Computed values

DFT-PBEsol run on VPd₂Al (Fm-3m), lattice fixed to that of VNi₂Al finished: magnetization M = 0.00 μB per atom